First-principles data

1. BaTiN₂ (Pbca, No. 61): r2SCAN magnetization M 0.00 μB per atom
2. CsBa₆Ru₅O₁₈ (P3̄m1, No. 164): r2SCAN+rVV10 volumetric mass density 6.20 g/cm^3, cohesive energy (E_coh) 5.40 eV/atom, total density of states (TDOS) at EF 0.063 per eV per atom
3. Na₇CaSi₈O₇N₉ (P1, No. 1): derived from HSE06, and from the study of self-trapping (r2SCAN+rVV10, with the carrier's self-interaction removed), with any spin-orbit correction calculated band gap (including any spin-orbit correction) minus the self-trapped hole level depth 2.64 eV
4. HoCuZn₂O₄ (P3̄m1, No. 164): r2SCAN volume 13.3 Å3/atom
5. La₂NiSnO₆ (P2₁/c, No. 14): r2SCAN+U bulk modulus K 158 GPa
6. Cr2AlC MAX phase (P63/mmc), (20-23) surface, no spin: PBEsol surface energy per unit area 2.59 J/m²
7. Sc7IrMo8O32 (C2/m): HSE06 magnetization M 0.00 μB per atom
8. KNa₂Cu₃P₂ (R3̄m, No. 166): DD-r2SCANH with spin-orbit coupling difference between the lowest direct and fundamental band gaps (E_dir − Eg) in DD-r2SCANH 0.00 eV
9. Ba₂NiNbO₆ (R3̄m, No. 166): r2SCAN+U bulk modulus K 134 GPa
10. K₅(CN₂)₂Br (I4/mmm, No. 139), (0 0 1) facet: r2SCAN+rVV10 ionisation energy 1.53 eV
11. Ni8P (Cmmm), (110) surface: LDA surface energy per unit area 2.52 J/m²
12. NbGa₂ (I4₁/amd, No. 141): r2SCAN volume 16.1 Å3/atom
13. Ir₃GaSb (P4/nmm, No. 129): r2SCAN volume 16.5 Å3/atom
14. Cs4(NH2)2S (P4/mbm): r2SCAN+rVV10 formation enthalpy -0.53 eV/atom
15. Sr₂ZnO₃ (C2/c, No. 15), (1 0 0) facet: r2SCAN surface energy per unit area 0.89 J/m²
16. B3 beryllium telluride, hydrogen interstitial: r2SCAN+rVV10, against HSE06's band edges position of the defect's donor level below E_CBM 1.81 eV, acceptor ionisation energy (EA − EV) 0.85 eV, depth of the defect's deepest level from the nearer band edge 0.85 eV, formation energy of interstitial H⁺ with the Fermi level at the valence band maximum 1.56 eV
17. Rh₃Zn₄ (R3̄, No. 148), (022̄1) facet: r2SCAN surface energy per unit area 1.85 J/m²
18. Y2CuAl3 (P63/mmc), (0001) surface: r2SCAN E_vac − EF 2.92 eV
19. Pt₆CuGa (Fm3̄m, No. 225), (1 1 1) facet: the study of adsorption in the RPA (on RPBE's orbitals and structures) ΔE_RPA(top − best non-top site) for CO -0.08 eV, RPA energy of H at the top site relative to its most stable non-top site 0.07 eV
20. Co4(HPO2Cl)(H2PO2)3Cl4·4H2O (P1), scheme: MBD-FI, parts: layers: HSE06 without dispersion (on r2SCAN+U+rVV10's structures) exfoliation energy (HSE06, no vdW correction) -2.3 meV/Å^2
21. Ho₂MgGeO₆ (Pmc2₁, No. 26), (1 1 0) facet: HSE06, as a correction to r2SCAN (remark: 4f levels left out) depth of the HSE06 conduction band minimum below the vacuum level 2.67 eV, ionisation potential at the HSE06 level 7.02 eV
22. La₈PdTa₆TeO₃₂ (P1, No. 1): r2SCANh magnetization M 0.00 μB per atom
23. Na₂VCl₆ (R3̄, No. 148): r2SCAN+rVV10 modulus of rigidity 10 GPa, Young's modulus 24 GPa
24. Nb₂PtTe₄ (C2/m, No. 12), (1 0 1) facet: r2SCAN surface energy per unit area 0.11 J/m²